## Hf3ZrW2Si6C12 (space group P31m, trigonal)
WC results
remark: doubtful: it includes the strain energy of another functional's geometry
ΔE_mix vs. P3m1 HfZrSi2C4 and P3m1 HfWSi2C4: -10.36 meV per atom